Calculated properties

Q: What does HSE06 hybrid DFT give for CaPbSSe [#160]?
A: The theoretical smallest direct gap is 2.217 eV and the hole mass (harmonic mean over directions) is 0.322 m_e.

Task: estimate the r²SCAN+rVV10 result for the sodium thallium oxide NaTlO [#166].
Answer: theoretical smallest direct gap 1.783 eV

Task: estimate the SG4 result for PtPbBiO6 [P312] (remark: without LO-TO splitting).
Answer: highest zone-center phonon 555 cm⁻¹

Q: What does PBEsol+D3(BJ) give for Al3NP2 [#44]?
A: The formation energy is -0.74 eV per atom.

Q: What does MACE-MPA-0 (machine-learned potential) give for CrCu2Pd intermetallic [#123]?
A: The shear modulus (Hill average) is 55.66 GPa, the Young's modulus (Hill average) is 146.8 GPa, the elastic constant C11 is 180.1 GPa, the elastic constant C12 is 118.8 GPa, the elastic constant C13 is 111.0 GPa and the elastic constant C33 is 170.9 GPa.

Task: estimate the r2SCAN meta-GGA result for FeRu3Cu2Al6 intermetallic [#107].
Answer: volume 12.9 Å³ per atom

Q: What does r2SCAN meta-GGA give for LiLa2NbO6 [P21/c] (+1.5% shear strain between [001] and [010])?
A: The energy relative to the unstrained cell is 0.609 meV/atom and the shear stress is 1.008 GPa.

Task: estimate the DFT (PBEsol) result for CoPt8 intermetallic [#139] (pressurized to 15 GPa) (remark: doubtful: two programs disagree under PBEsol).
Answer: density of states within about 0.2 eV of the Fermi level 1.295 states/eV per atom and largest spin moment on one atom 2.043 μB